LDA gives the point defect Hf_{Zr} in monoclinic ZrTi₂InB [No. 10] (1 in 6) (remark: doubtful: it includes the strain energy of another functional's geometry) a ΔE_sub of 0.04 eV.

HSE06 gives a (101) slab of tetragonal Ca₂Rh [No. 140] (6.9 Å film) (remark: doubtful: it includes the strain energy of another functional's geometry) a specific surface energy of 0.73 J/m2.

r²SCAN gives a sheet of HfS2 a calculated widest gap in the density of states around E_F of 1.693 eV and a calculated energy gap between occupied and unoccupied states of 1.693 eV.

HSE06 gives a (112̄0) slab of rhombohedral BaPt₃ [No. 166] (4.5 Å film) a calculated E_gap of 0.00 eV.

r2SCAN+D3(BJ) gives a (100) slab of tetragonal Mg₄CuZn [No. 97] (6.5 Å film) a specific surface energy of 1.25 J/m2.

MACE-MPA-0 (machine-learned potential) predicts that the neutral point defect V_{Ge} in orthorhombic Cu₂GeTe₃ [No. 43] (24-atom cell, from the pure elements) has an energy of formation of 1.12 eV.

HISS predicts that a (110) slab of tetragonal Pb₃SnSe₃Te [No. 99] (9.4 Å film) has an ionization energy of 4.36 eV.

PBEsol predicts that the (100) surface of PuOCl [P4/nmm] (5.9 Å film) has a total magnetic moment per atom of 1.67 μ_B/atom.

r²SCAN gives a (101̄1) slab of hexagonal MgFe₆Ge₆ [No. 191] (11.3 Å film) (remark: doubtful) a specific surface energy of 1.32 J/m2.

PBEsol predicts that rhombohedral Sr₅Ga₉ [No. 166] has an electronic DOS in a window of about ±0.4 eV centered on the Fermi energy of 0.408 states/eV per atom.

HSE06 predicts that triclinic Na₃Cu₃P₂Se₇S [No. 1] (remark: doubtful: it includes the strain energy of another functional's geometry) has a Na₃Cu₃P₂S₈–Na₃Cu₃P₂Se₈ mixing energy (P1 endmembers as reference) of 1.166 meV/atom.

PET-OMat-S (machine-learned potential) predicts that a (110) slab of orthorhombic SrCaGa₂ [No. 38] (9.1 Å film) has a specific surface energy of 0.53 J/m2.

HSEsol predicts that a (010) slab of orthorhombic Ga₃NP₂ [No. 44] (10.9 Å film) has a calculated direct gap E_g,dir of 1.096 eV.

r²SCAN gives tetragonal CeTiGe [No. 139] a total magnetic moment per atom of 1.01 μ_B/atom.

r2SCAN+rVV10 gives Al substituting for Ge in Ti4Co7Ge6 [Im-3m] (1 in 12) an electronic DOS in a window of about ±0.4 eV centered on the Fermi energy of 0.669 states/eV per atom.

r²SCAN gives a (001) slab of orthorhombic Ti₂AlO₅ [No. 63] (14.5 Å film) a work function φ of 3.17 eV.